First-principles data

4H-carborundum [P6_3mc, hexagonal], complex formed by C on the Si site and N incorporated on the C sublattice, 4H polytype, charge 0, spin 1/2, on the hexagonal site of C and the quasi-cubic site of Si, about Cs symmetry, nucleus: Si with 4 C at 1.88 to 1.94 Å, 3.05 Å from the atom with the most spin, mean of 2 alike
functional: PBEsol on HSE06 geometries
remark: the isotropic part lacks core polarization
²⁹Si isotropic hyperfine coupling constant: -20.8 MHz
anisotropic part b of the silicon-29 hyperfine interaction (where A∥ = a + 2b): -1.96 MHz

elemental silicon (Si), complex formed by a substitutional Ge impurity and a substitutional Se impurity, charge +1, spin 1/2, about C3v symmetry, nucleus: Si with 4 Si at 2.35 to 2.36 Å, 5.78 Å from the atom with the most spin, mean of 3 alike
functional: r²SCAN on HSE06 geometries
remark: probably depends on the cell's size; the isotropic part lacks core polarization
²⁹Si isotropic hyperfine coupling constant: -16.3 MHz
anisotropic part b of the silicon-29 hyperfine interaction (where A∥ = a + 2b): -0.58 MHz